Simulation summary

1. 10H-ZnS: a fit to the RPA's screening (on r2SCAN's bands) range-separation parameter of the model dielectric function 1.28 Å⁻¹